Relaxed structures from a DFT study of Cu on Ga's site at the Ga core of the perfect 60° dislocation in GaAs (F-43m)

They can include metastable forms and reference structures, such as a clean host or a free molecule. Learned potentials proposed many of the starting structures, and made any amorphous part.

The defect in the dipole's cell (As288CuGa287), relaxed in r2SCAN:
576
Lattice="18.9511 -19.7375 -0.8986 22.6495 19.7375 0.508 0 0 16.0337" pbc="T T T"
As 24.924 -0.305 -0.205
As 23.056 -3.636 0.008
Ga 18.34 -2.873 -0.004
Ga 25.393 -2.774 0.019
Ga 23.211 -6.125 0.14
As 16.101 -3.75 0.085
As 20.643 -16.858 0.21
Ga 23.023 -16.022 0.206
As 23.19 -13.553 0.237
As 25.611 -10.265 0.231
Ga 20.941 -9.431 0.222
As 20.896 -6.958 0.161
As 27.965 -6.907 0.207
Ga 16.27 -6.191 0.221
As 30.335 -3.424 0.195
Ga 16.117 -16.036 0.268
As 16.277 -13.578 0.327
Ga 25.555 -12.758 0.252
Ga 18.582 -12.733 0.266
As 18.634 -10.271 0.266
Ga 27.958 -9.426 0.271
Ga 30.308 -5.971 0.272
Ga 14.067 -9.484 0.384
As 14.013 -7.06 0.388
Ga 11.645 -3.022 0.414
As 11.137 -0.647 0.383
As 11.781 -10.295 0.512
Ga 32.859 -2.746 0.491
Ga 9.473 -6.375 0.62
As 7.16 -7.057 0.724
As 9.47 -3.991 0.745
As 40.425 -0.436 0.664
As 33.49 -0.322 0.727
Ga 35.898 0.442 0.691
As 36.455 2.867 0.838
Ga 5.17 -2.858 0.876
Ga 1.195 0.442 1.048
Ga 32.115 3.955 1.005
Ga 34.435 7.035 0.959
As 5.709 -0.44 1.073
Ga 8.134 0.332 1.067
As 8.821 2.746 1.139
As 32.12 6.345 1.062
As 29.882 3.087 1.158
Ga 27.557 7.056 1.237
Ga 29.811 10.27 1.164
Ga 11.357 3.455 1.268
As 11.314 6.006 1.252
Ga 13.651 6.926 1.329
As 13.658 9.446 1.277
As 27.519 9.482 1.256
Ga 16.002 10.273 1.35
Ga 25.331 13.586 1.339
Ga 25.456 3.714 1.379
As 18.403 6.153 1.41
As 25.307 6.172 1.35
Ga 20.71 6.981 1.405
As 20.668 9.443 1.377
Ga 22.972 10.277 1.351
As 23.028 12.736 1.38
As 16.065 12.76 1.354
Ga 18.424 13.557 1.396
As 25.504 16.04 1.419
As 14.446 -0.54 1.548
As 16.252 2.836 1.466
As 23.201 2.869 1.522
Ga 18.556 3.687 1.497
As 18.621 16.021 1.457
Ga 20.994 16.863 1.465
As 28.253 -0.395 1.726
Ga 16.677 0.39 1.672
Ga 23.64 0.426 1.725
As 21.367 -0.426 1.756
As 19.527 -3.703 2.021
Ga 21.81 -2.864 1.985
As 26.631 -3.637 2.066
Ga 14.933 -2.925 2.072
Ga 30.231 0.863 2.06
Ga 19.533 -16.021 2.221
Ga 22.04 -12.727 2.24
As 22.097 -10.258 2.229
Ga 24.427 -9.44 2.223
As 17.426 -7.006 2.225
As 24.398 -6.96 2.16
Ga 19.707 -6.16 2.157
Ga 26.725 -6.115 2.185
Ga 28.983 -2.72 2.157
As 17.197 -16.882 2.258
As 19.71 -13.559 2.263
Ga 15.177 -12.73 2.344
As 29.12 -10.312 2.294
Ga 17.486 -9.455 2.275
As 31.479 -6.884 2.307
As 15.201 -10.294 2.373
Ga 12.871 -6.266 2.41
As 12.751 -3.853 2.397
Ga 10.637 -9.525 2.539
Ga 33.855 -6.119 2.454
As 34.014 -3.636 2.502
As 10.614 -7.126 2.597
Ga 36.447 -2.863 2.567
As 36.964 -0.431 2.683
Ga 39.346 0.42 2.676
Ga 6.074 -6.212 2.753
Ga 8.461 -3.096 2.791
Ga 32.547 0.719 2.774
As 6.159 -3.779 2.854
Ga 35.448 3.784 2.861
As 35.535 6.208 2.943
As 2.271 -0.414 3.045
As 33.158 3.078 2.977
As 9.048 -0.728 3.093
Ga 4.649 0.438 3.075
As 5.203 2.867 3.107
Ga 7.652 3.624 3.137
Ga 30.988 7.108 3.09
As 30.962 9.511 3.146
Ga 28.749 3.895 3.169
As 7.76 6.117 3.162
As 28.71 6.304 3.23
Ga 10.139 6.897 3.235
As 12.667 2.708 3.311
As 24.112 9.449 3.346
Ga 12.49 10.325 3.259
Ga 26.393 10.298 3.277
As 26.426 12.736 3.326
Ga 13.147 0.239 3.432
As 26.592 2.888 3.408
Ga 14.988 3.639 3.427
As 14.878 6.124 3.357
As 21.877 6.163 3.418
Ga 17.206 6.967 3.401
Ga 24.161 6.995 3.36
As 17.179 9.444 3.363
Ga 19.508 10.263 3.381
As 19.573 12.729 3.397
Ga 21.901 13.563 3.393
Ga 24.433 16.889 3.439
As 19.761 2.862 3.531
Ga 22.036 3.707 3.505
As 22.098 16.022 3.459
As 17.902 -0.441 3.723
Ga 20.165 0.418 3.721
Ga 27.087 0.465 3.69
As 24.838 -0.423 3.783
As 23.023 -3.698 4.02
Ga 18.342 -2.874 4.006
Ga 25.334 -2.858 4.017
Ga 23.186 -6.161 4.149
As 16.103 -3.749 4.093
As 20.643 -16.857 4.217
Ga 23.023 -16.022 4.214
As 23.189 -13.553 4.244
As 25.609 -10.266 4.238
Ga 20.929 -9.446 4.231
As 20.878 -6.984 4.17
As 27.964 -6.913 4.214
Ga 16.271 -6.191 4.23
As 30.354 -3.447 4.212
Ga 16.116 -16.037 4.275
As 16.273 -13.581 4.335
Ga 25.553 -12.758 4.26
Ga 18.577 -12.738 4.274
As 18.625 -10.281 4.275
Ga 27.956 -9.43 4.279
Ga 30.31 -5.991 4.287
Ga 14.069 -9.481 4.393
As 14.015 -7.058 4.396
Ga 11.645 -3.019 4.422
As 11.137 -0.645 4.393
As 11.785 -10.291 4.52
Ga 32.878 -2.744 4.505
Ga 9.475 -6.372 4.629
As 7.162 -7.053 4.733
As 40.426 -0.436 4.67
As 33.495 -0.318 4.738
Ga 35.905 0.442 4.699
As 9.472 -3.989 4.753
As 36.455 2.866 4.844
Ga 5.172 -2.857 4.884
Ga 32.129 3.962 5.014
Ga 34.44 7.039 4.969
As 5.71 -0.44 5.081
Ga 8.136 0.332 5.075
Ga 1.196 0.442 5.055
As 8.821 2.746 5.147
As 32.127 6.353 5.07
As 29.894 3.105 5.158
Ga 29.813 10.276 5.173
Ga 11.356 3.455 5.276
As 11.314 6.006 5.26
Ga 13.651 6.926 5.337
Ga 27.559 7.071 5.25
As 13.658 9.446 5.284
As 27.52 9.492 5.267
Ga 25.333 13.586 5.347
Ga 25.456 3.725 5.41
As 18.403 6.154 5.42
As 25.313 6.175 5.36
Ga 20.709 6.983 5.417
As 20.669 9.445 5.386
Ga 16.002 10.272 5.358
Ga 22.975 10.276 5.359
As 23.03 12.735 5.387
As 16.066 12.76 5.362
Ga 18.425 13.558 5.404
As 25.505 16.04 5.427
As 16.251 2.836 5.476
As 23.212 2.859 5.519
Ga 18.554 3.689 5.508
As 18.622 16.022 5.464
Ga 20.995 16.863 5.473
As 14.447 -0.541 5.557
Ga 16.678 0.39 5.68
Ga 23.634 0.418 5.744
As 21.37 -0.435 5.763
As 28.275 -0.367 5.789
As 19.523 -3.711 6.032
Ga 21.802 -2.876 5.994
As 26.611 -3.653 6.072
Ga 14.935 -2.926 6.08
Ga 28.961 -2.768 6.136
Ga 30.264 0.898 6.082
Ga 19.532 -16.022 6.23
Ga 22.038 -12.73 6.249
As 22.094 -10.264 6.237
Ga 24.425 -9.446 6.233
As 17.423 -7.01 6.235
As 24.393 -6.971 6.169
Ga 19.702 -6.166 6.167
Ga 26.722 -6.129 6.195
As 17.197 -16.883 6.266
As 19.708 -13.562 6.271
As 29.119 -10.315 6.303
Ga 17.484 -9.458 6.284
As 31.482 -6.893 6.32
Ga 15.179 -12.731 6.354
As 15.2 -10.295 6.383
Ga 12.872 -6.266 6.418
As 12.752 -3.852 6.405
Ga 10.638 -9.524 6.547
Ga 33.858 -6.124 6.463
As 34.022 -3.64 6.514
As 10.615 -7.125 6.605
Ga 36.453 -2.864 6.576
As 36.969 -0.432 6.691
Ga 39.35 0.419 6.683
Ga 6.075 -6.209 6.762
Ga 8.462 -3.095 6.8
Ga 32.569 0.725 6.791
As 6.16 -3.777 6.864
Ga 35.457 3.786 6.869
As 33.168 3.082 6.988
As 35.538 6.209 6.952
As 9.049 -0.727 7.103
As 2.271 -0.414 7.053
Ga 4.649 0.438 7.083
As 5.202 2.866 7.115
Ga 7.651 3.624 7.146
Ga 30.992 7.11 7.098
Ga 28.759 3.898 7.181
As 7.758 6.116 7.17
As 28.714 6.307 7.238
Ga 10.138 6.895 7.243
As 30.964 9.513 7.154
As 12.666 2.708 7.32
Ga 12.491 10.318 7.269
Ga 26.393 10.304 7.287
As 26.426 12.74 7.336
Ga 13.149 0.239 7.44
As 26.596 2.905 7.433
Ga 14.987 3.638 7.435
As 14.877 6.123 7.365
As 21.882 6.158 7.423
Ga 17.204 6.967 7.409
Ga 24.164 6.997 7.368
As 17.18 9.444 7.37
As 24.113 9.45 7.355
Ga 19.508 10.265 7.389
As 19.573 12.73 7.405
Ga 21.902 13.563 7.401
Ga 24.434 16.889 7.447
As 19.768 2.859 7.535
Ga 22.047 3.701 7.508
As 22.1 16.022 7.466
As 17.903 -0.442 7.731
Ga 20.166 0.413 7.727
Ga 27.055 0.489 7.738
As 24.828 -0.43 7.798
As 23.021 -3.703 8.029
Ga 18.339 -2.876 8.014
Ga 25.332 -2.866 8.035
As 16.102 -3.751 8.102
As 20.643 -16.859 8.226
Ga 23.022 -16.023 8.223
As 25.608 -10.27 8.248
Ga 20.929 -9.448 8.239
As 20.877 -6.987 8.179
As 27.962 -6.917 8.225
Ga 16.27 -6.192 8.239
Ga 23.186 -6.165 8.157
As 30.344 -3.441 8.21
Ga 16.118 -16.038 8.284
As 16.274 -13.582 8.344
As 23.188 -13.555 8.253
Ga 25.553 -12.76 8.269
Ga 18.577 -12.74 8.283
As 18.624 -10.283 8.284
Ga 27.956 -9.434 8.289
Ga 30.307 -5.993 8.291
Ga 14.069 -9.482 8.402
As 14.014 -7.059 8.405
Ga 11.647 -3.019 8.43
As 11.139 -0.645 8.401
As 11.785 -10.292 8.528
Ga 32.881 -2.744 8.51
Ga 9.476 -6.372 8.637
As 7.163 -7.053 8.742
As 40.427 -0.436 8.679
As 33.505 -0.322 8.75
Ga 35.912 0.44 8.708
As 9.473 -3.989 8.762
Ga 5.17 -2.857 8.893
As 36.457 2.866 8.855
Ga 32.132 3.963 9.026
Ga 34.441 7.039 8.978
As 5.708 -0.439 9.09
Ga 8.133 0.333 9.084
Ga 1.197 0.442 9.063
As 32.128 6.353 9.079
As 8.819 2.746 9.156
As 29.897 3.107 9.17
Ga 29.814 10.276 9.181
Ga 11.355 3.454 9.284
As 11.313 6.005 9.269
Ga 13.651 6.923 9.345
Ga 27.559 7.07 9.26
As 13.659 9.441 9.293
As 27.522 9.492 9.275
Ga 25.458 3.729 9.443
As 18.403 6.153 9.425
As 25.312 6.178 9.37
Ga 20.71 6.982 9.42
As 20.668 9.444 9.392
Ga 16.003 10.27 9.366
Ga 22.973 10.278 9.366
As 23.029 12.736 9.396
As 16.068 12.757 9.371
Ga 18.427 13.556 9.413
Ga 25.332 13.587 9.357
As 25.504 16.04 9.437
As 16.252 2.836 9.482
As 23.214 2.858 9.529
Ga 18.556 3.687 9.511
As 18.626 16.02 9.473
Ga 20.998 16.863 9.481
As 14.449 -0.54 9.567
Ga 16.681 0.389 9.688
As 21.37 -0.435 9.773
As 28.273 -0.362 9.789
Ga 23.634 0.419 9.767
As 19.523 -3.711 10.04
Ga 21.802 -2.876 10.004
As 26.611 -3.65 10.087
Ga 14.935 -2.926 10.088
Ga 28.961 -2.767 10.142
Ga 30.266 0.894 10.084
Ga 19.533 -16.022 10.239
As 22.095 -10.263 10.246
Ga 24.425 -9.445 10.242
As 17.423 -7.011 10.244
As 24.393 -6.97 10.178
Ga 19.702 -6.166 10.174
Ga 26.723 -6.128 10.206
As 17.197 -16.884 10.276
As 19.709 -13.562 10.28
Ga 22.039 -12.73 10.258
As 29.119 -10.314 10.313
Ga 17.484 -9.458 10.293
As 31.482 -6.893 10.324
Ga 15.178 -12.731 10.363
As 15.199 -10.296 10.392
Ga 12.873 -6.266 10.427
As 12.751 -3.853 10.415
Ga 33.858 -6.124 10.469
As 34.023 -3.641 10.52
Ga 10.638 -9.525 10.555
As 10.615 -7.126 10.614
Ga 36.454 -2.865 10.583
As 36.972 -0.433 10.702
Ga 39.351 0.419 10.693
Ga 6.074 -6.211 10.77
Ga 8.461 -3.097 10.808
Ga 32.569 0.721 10.798
As 6.159 -3.779 10.872
Ga 35.457 3.785 10.88
As 33.167 3.079 10.998
As 35.536 6.208 10.961
As 9.047 -0.729 11.111
As 2.27 -0.414 11.063
Ga 4.648 0.438 11.092
As 5.202 2.866 11.125
Ga 30.991 7.108 11.106
Ga 7.65 3.624 11.155
Ga 28.756 3.894 11.197
As 7.758 6.117 11.18
As 28.712 6.304 11.247
As 30.964 9.511 11.163
As 12.666 2.707 11.328
Ga 10.138 6.895 11.253
Ga 12.491 10.318 11.276
Ga 26.394 10.299 11.296
As 26.426 12.737 11.345
Ga 13.147 0.237 11.448
Ga 14.987 3.637 11.443
As 14.877 6.122 11.374
As 21.878 6.161 11.428
Ga 17.206 6.965 11.417
Ga 24.159 7.001 11.376
As 17.18 9.442 11.38
As 24.111 9.453 11.363
Ga 19.508 10.262 11.397
As 19.573 12.728 11.415
Ga 21.901 13.562 11.41
As 19.765 2.86 11.541
As 26.596 2.894 11.456
Ga 22.043 3.705 11.514
As 22.099 16.022 11.477
Ga 24.432 16.889 11.456
As 17.906 -0.441 11.742
Ga 20.173 0.416 11.738
As 24.838 -0.417 11.814
Ga 27.09 0.472 11.78
As 23.024 -3.695 12.038
Ga 18.342 -2.874 12.022
Ga 25.334 -2.851 12.05
As 16.102 -3.75 12.111
As 20.643 -16.858 12.236
Ga 23.022 -16.022 12.233
Ga 20.93 -9.446 12.247
As 20.88 -6.983 12.187
As 27.964 -6.909 12.235
Ga 16.272 -6.192 12.248
Ga 23.188 -6.159 12.166
As 30.354 -3.447 12.21
Ga 16.116 -16.039 12.294
As 23.189 -13.553 12.263
Ga 25.553 -12.758 12.279
Ga 18.578 -12.739 12.291
As 18.626 -10.282 12.292
As 25.609 -10.265 12.258
Ga 27.956 -9.428 12.299
Ga 30.311 -5.989 12.295
As 16.274 -13.583 12.353
Ga 14.068 -9.484 12.411
As 14.014 -7.061 12.415
Ga 11.645 -3.02 12.439
As 11.137 -0.646 12.409
As 11.782 -10.296 12.537
Ga 32.879 -2.743 12.514
Ga 9.475 -6.374 12.645
As 40.426 -0.436 12.69
Ga 35.907 0.438 12.716
As 7.161 -7.055 12.751
As 9.471 -3.99 12.771
As 33.504 -0.321 12.759
Ga 5.17 -2.858 12.901
As 36.455 2.864 12.865
Ga 32.127 3.953 13.036
Ga 34.437 7.034 12.987
As 5.708 -0.44 13.098
Ga 8.134 0.332 13.092
Ga 1.195 0.442 13.073
As 32.121 6.344 13.087
As 8.82 2.746 13.165
As 29.892 3.083 13.177
Ga 29.813 10.273 13.189
Ga 11.356 3.454 13.293
As 11.314 6.005 13.278
Ga 27.561 7.062 13.273
As 13.658 9.445 13.303
As 27.521 9.486 13.285
As 18.404 6.151 13.435
As 25.306 6.186 13.376
Ga 13.651 6.925 13.354
Ga 20.711 6.98 13.43
As 20.668 9.442 13.402
Ga 16.003 10.271 13.375
Ga 22.972 10.277 13.375
As 23.028 12.736 13.405
As 16.066 12.758 13.38
Ga 18.425 13.557 13.421
Ga 25.331 13.586 13.365
As 25.504 16.039 13.445
As 16.251 2.835 13.491
As 23.211 2.866 13.528
Ga 18.555 3.685 13.52
Ga 25.468 3.738 13.476
As 18.623 16.021 13.484
Ga 20.995 16.863 13.491
As 14.446 -0.543 13.574
Ga 16.677 0.388 13.695
As 21.383 -0.421 13.786
As 28.24 -0.353 13.843
Ga 23.663 0.433 13.799
As 19.529 -3.701 14.049
Ga 21.811 -2.859 14.011
Ga 30.243 0.842 14.044
As 26.627 -3.627 14.091
Ga 14.932 -2.928 14.096
Ga 28.977 -2.716 14.123
Ga 19.533 -16.021 14.248
As 24.399 -6.956 14.186
Ga 19.709 -6.158 14.182
Ga 26.727 -6.11 14.215
As 17.197 -16.883 14.285
As 19.711 -13.559 14.289
Ga 22.04 -12.726 14.267
As 22.098 -10.257 14.254
As 29.12 -10.312 14.321
Ga 17.487 -9.455 14.301
Ga 24.428 -9.438 14.253
As 17.428 -7.006 14.253
As 31.479 -6.885 14.335
Ga 15.178 -12.731 14.371
As 15.202 -10.294 14.4
Ga 12.869 -6.271 14.435
As 12.748 -3.857 14.422
Ga 33.856 -6.12 14.478
As 34.016 -3.637 14.531
Ga 10.631 -9.536 14.564
As 10.609 -7.134 14.623
Ga 36.447 -2.864 14.594
As 36.967 -0.432 14.711
Ga 39.347 0.419 14.702
Ga 6.074 -6.212 14.779
Ga 8.46 -3.097 14.817
Ga 32.538 0.716 14.801
As 6.158 -3.779 14.88
Ga 35.449 3.782 14.888
As 33.161 3.071 15.008
As 35.536 6.207 14.97
As 9.047 -0.729 15.119
As 2.27 -0.414 15.071
Ga 4.648 0.438 15.101
As 5.203 2.866 15.133
Ga 30.976 7.084 15.114
Ga 7.652 3.624 15.163
Ga 28.719 3.821 15.196
As 7.76 6.117 15.188
As 30.952 9.493 15.171
As 12.666 2.707 15.336
As 28.693 6.256 15.255
Ga 10.139 6.896 15.261
Ga 12.49 10.324 15.286
Ga 26.393 10.299 15.304
As 26.548 2.79 15.443
As 14.878 6.123 15.382
As 21.879 6.157 15.44
Ga 17.206 6.966 15.425
Ga 24.16 7 15.387
As 17.179 9.443 15.388
As 24.11 9.452 15.373
Ga 19.508 10.263 15.406
As 19.572 12.729 15.423
As 26.425 12.737 15.353
Ga 21.9 13.562 15.419
Ga 13.147 0.237 15.457
Ga 14.987 3.637 15.452
Ga 22.047 3.698 15.523
As 22.098 16.022 15.485
Ga 24.432 16.889 15.464
As 19.765 2.861 15.551
As 17.9 -0.44 15.748
Ga 20.166 0.415 15.744
Cu 27.144 0.495 15.773
